First-principles data

formula; space group; system; functional; remark; result
gas-phase reaction WH6 → WH5 + H; -; -; CCSD(T)//PBE0-D3(BJ); not checked against measurements; BDE at 298 K 273.6 kJ/mol
Si-N bond-breaking reaction in wet etching of silicon nitride by aqueous F⁻ (cluster model SiH(OH)2-NHSiH3); -; with 3 extra explicit water molecules and 1 M etchant, via an associative route; ωB97M-V/SMD//B3LYP-D4; this method missed its lab check; electronic energy ΔE of the product complex referenced to the free reactants -69.8 kJ/mol
pyrrole adsorbed on bare Rh(111); -; intact molecule, surface coverage 1.01 nm^-2; rev-vdW-DF2; the same calculation in r2SCAN+rVV10 missed its lab check; energy of adsorption, negative when adsorption is favorable -2.05 eV
rhodium silicide RhSi; Pnma, no. 62; N interstitial, p(NH3) = p(H2) = 1 bar, assuming no compound formation; PBEsol on rescaled r2SCAN geometries; not checked against measurements; "log10 of the equilibrium concentration of dissolved N in atoms per host atom at 100 °C -38.2; log10 of the equilibrium concentration of dissolved N in atoms per host atom at 400 °C -20.8; log10 of the equilibrium concentration of dissolved N in atoms per host atom at 800 °C -12.6"
hydrogen-transfer step H2O2* + Me-amd* → OOH* + HMe-amd* over Ir(111); -; HMe-amd: N,N'-dimethylacetamidine, Me-amd: N,N'-dimethylacetamidinate; harmonic transition-state theory on RPBE//rev-vdW-DF2; -; "200 °C forward rate constant per site at unit coverages, log10(k/s⁻¹) 6.6; 300 °C forward rate constant per site at unit coverages, log10(k/s⁻¹) 7.5; 400 °C forward rate constant per site at unit coverages, log10(k/s⁻¹) 8.1"
amorphous indium zinc oxide with an atomic In:Zn ratio of 1:1; -; "O atom (bonded to 1 In and 3 Zn; 3.10 Å from the defect) at an O vacancy (charge 0; the missing O was bonded to 2 In and 2 Zn; nearest metals Zn at 1.6 Å, In at 2.0 Å, Zn at 2.1 Å, In at 2.3 Å and Zn at 3.4 Å)"; DFT (r2SCAN); "not checked against measurements; a learned potential made the glass; it may ionize in a larger cell; with the core hole its sign may differ"; "initial-state O 1s core-level binding energy shift relative to the O average in the defect-free film 0.36 eV; initial-state chemical shift of the O 1s XPS binding energy from the same atom's defect-free value 0.10 eV"
tungsten carbide W2C; P-31m, no. 162; Si interstitial; RPBE on r2SCAN geometries; not checked against measurements; impurity formation energy of Si with μ_Si = E_bulk(Si) 4.02 eV
clean ruthenium (0001) surface; -; "reaction [C2H3O2]* + Hf(NEtMe)4 → NEtMe* + [C2H3O2]Hf(NEtMe)3* (Hf(NEtMe)4 = tetrakis(ethylmethylamido)hafnium) at a full inhibitor layer of acetic acid (bound by AcOH → C2H3O2* + ½ H2; 7.6 per nm²), lateral cell area 1.57 nm², under 10 Pa of gas"; transition-state theory on rev-vdW-DF2//r2SCAN+rVV10; "not checked against measurements; a surface atom is drawn up, over an unknown barrier; from a constrained structure, not a true saddle; the final products' energy is unknown; with estimated vibrations"; "log10 of the net rate per site in s⁻¹ at 150 °C, ignoring competing reactions -79.8; log10 of the net rate per site in s⁻¹ at 250 °C, ignoring competing reactions -65.9; log10 of the net rate per site in s⁻¹ at 350 °C, ignoring competing reactions -56.4"
indium gallium zinc oxide InGaZnO4; P2/m, no. 10; complex formed by the O vacancy and a substitutional Mg impurity at the Zn site, ordered-cation cell, O site, neighbours 3 In + 1 Zn, d_avg = 2.12 Å, M = 1 μB (q = +1), M = 0 μB (q = 0), metastable at q = 0; hybrid DFT (HSE06); "one charge is never the lowest (negative U); the pair isn't bound at some charges"; "(1+/0) donor level above the valence band 2.56 eV; (1+/0) donor level below the conduction band 0.46 eV"
clean (100)-oriented MgO surface; -; "surface Mg atom (bonded to 5 O, and to N of the adsorbate; 0.2 Å above the adsorbate-free surface's top heavy atom; one of 3 alike) beside intact adsorbed ZrCp(NMe2)3, adsorbed at an areal density of 0.71/nm²"; HSE06 ΔSCF on r2SCAN+rVV10 geometries; "its lab check passed, but had no case like this; a bond of the surface opens"; Mg 2p3/2 binding energy shift relative to the substrate peak 0.52 eV
isolated system of one neutral tungsten atom and one neutral lead atom; -; unrestricted formalism, lowest electronic state obtained; scalar-relativistic r2SCAN; -; "expectation value of the S² operator with the atoms 0.45 Å apart 2.01; expectation value of the S² operator with the atoms 0.5 Å apart 0.00; expectation value of the S² operator with the atoms 0.6 Å apart 0.00; expectation value of the S² operator with the atoms 0.7 Å apart 0.00; expectation value of the S² operator with the atoms 0.8 Å apart 0.00; expectation value of the S² operator with the atoms 0.9 Å apart 0.00"
YAl3N4; Cm; Zr on Al's site, an ordered alloy, on the 2a site with 4 N neighbours at a mean 1.95 Å; hybrid DFT (HSE06); "a further charge may be stable; this method missed its lab check"; "q_max (stable charge states) 1 e; q_min (lowest stable charge state) 0.00 e"